formula & system & functional & remark & minimum He ion energy to give the threshold recoil [eV] & minimum Ne ion energy to give the threshold recoil [eV] & minimum Ar ion energy to give the threshold recoil [eV] & minimum Kr ion energy to give the threshold recoil [eV] & minimum Xe ion energy to give the threshold recoil [eV] & minimum electron energy to give the threshold recoil [keV] \\
\hline
rearranged form of fluorinated β-Ga2O3(010), with terminal F and bridging F & recoil ejection of O from the surface, O atom held by 3 O-Ga bonds to the surface, 1.75 Å below the outermost atom, recoil direction 25° from the outward normal with random open azimuth, 1.37 nm² cell, 0 K & r²SCAN molecular dynamics & not checked against measurements; from the kinematics of one elastic head-on hit from behind, so not a sputtering threshold & 15.3 & 9.91 & 12.0 & 18.2 & 25.2 & 66.9 \\